Calculated properties

When tetragonal Zr₂PdCu₃In₂ (P4̄m2) is calculated with DFT-r2SCAN, the maximum phonon energy is 27 meV. We ran PBEsol with spin–orbit coupling on tetragonal ScAu₂ (I4/mmm) and found that its maximum phonon energy is 33 meV. When CaRh3B2 (P6/mmm) is calculated with DFT-r2SCAN, the maximum phonon energy is 85 meV. We ran DFT-r2SCAN on Mg2Ni3Al (R-3m) and found that its maximum phonon energy is 54 meV. When La3SnTe2 (Immm) is calculated with PBEsol with spin–orbit coupling, the maximum phonon energy is 18 meV. When tetragonal Ta₄NiP (P4/mcc) is calculated with PBEsol with spin–orbit coupling, the maximum phonon energy is 49 meV. When orthorhombic Sr₃Pd₄Ge₄ (Immm) is calculated with DFT-r2SCAN, the maximum phonon energy is 29 meV. When antiperovskite Nd₃InN (Pm3̄m) is calculated with DFT-r2SCAN, the maximum phonon energy is 52 meV. We ran DFT-r2SCAN on tetragonal Y₅GaSe₄ (I4/m) and found that its maximum phonon energy is 26 meV. We ran DFT-r2SCAN on Zr5Al3C (P63/mcm) and found that its maximum phonon energy is 81 meV. We ran DFT-r2SCAN on cubic Ti₃AuC (Pm3̄m) and found that its maximum phonon energy is 86 meV. We ran PBEsol with spin–orbit coupling on PtZn3 (I4/mmm) and found that its maximum phonon energy is 27 meV.